m-ZrO₂ (1̄11) slab in vacuum (P21/c, 8 cation layers), H₂O coverage of 4 per 44 Å² on each side; one-shot HSE06 on r2SCAN+rVV10 orbitals and geometries (remark: not checked against measurements; some molecules are loosely bound and turn easily; sensitive to the arrangement of H; the k-mesh can miss a band edge); ionization potential (IP) at the face with the higher vacuum level 6.36 eV; IE (lower-E_vac face) 6.31 eV; electron affinity χ on the side with the higher vacuum level 1.03 eV; EA (lower-vacuum-level face) 0.97 eV; calculated bandgap energy (counting any surface states) 5.34 eV
t-HfO₂ (100) slab in vacuum (P42/nmc, 8 cation layers), O exchanged for NH on both surfaces at 3 per 37 Å² each, indexed to lattice parameters 3.6, 3.6 and 5.2 Å; HSE06 on r2SCAN+rVV10 geometries (remark: not checked against measurements; it may have no barrier to the lower form; sensitive to the arrangement of H; only metastable; the k-mesh can miss a band edge); VBM depth below the mean vacuum level of the two faces 5.20 eV; electron affinity referenced to the mean vacuum level of the two surfaces 0.88 eV; calculated bandgap energy (counting any surface states) 4.32 eV
free-standing (001) slab of nonpolar orthorhombic (Pbcn) Hf₀.₅Zr₀.₅O₂ with 6 cation layers, hkl relative to a 5.0 Å × 5.7 Å × 5.2 Å cell, alternating Hf and Zr cation planes, each surface covered with 2 H₂O per 28 Å² cell; r2SCAN+rVV10 (remark: not checked against measurements; sensitive to the arrangement of H; the k-mesh can miss a band edge); VBM depth below the mean vacuum level of the two faces 6.99 eV; electron affinity referenced to the mean vacuum level of the two surfaces 2.02 eV; calculated bandgap energy (counting any surface states) 4.97 eV
free-standing θ-Al₂O₃(001) slab (C2/m) with 6 cation layers, planes indexed in a 11.8 × 2.9 × 5.6 Å lattice, strained by -2% along both in-plane axes, bare surfaces; one-shot HSE06 on r2SCAN+rVV10 orbitals and geometries (remark: not checked against measurements; the k-mesh can miss a band edge); VBM depth below the mean vacuum level of the two faces 8.04 eV; electron affinity referenced to the mean vacuum level of the two surfaces 2.69 eV; calculated bandgap energy (counting any surface states) 5.35 eV